Simulation summary

thermal ALD of Ru on Ru(10-15) from Ru(C6H6)(chd), then O2, then H2, doses: 10 Pa for 2 s then 100 Pa for 10 s then 100 Pa for 10 s, with 5 s purges, chd: 1,3-cyclohexadiene / a mean-field microkinetic model on rev-vdW-DF2 (worse than guessing on published processes) (remark: this model missed its lab check; every site acts as a step edge in the model; the precursor already loosens a ligand as it lands; the model has no sink for the precursor's carbon, so any that stays limits growth; unlimited, CVD-like growth from an endless supply of gas, with solid C favoured) / net Ru growth per cycle (400 °C) 63 atoms/nm²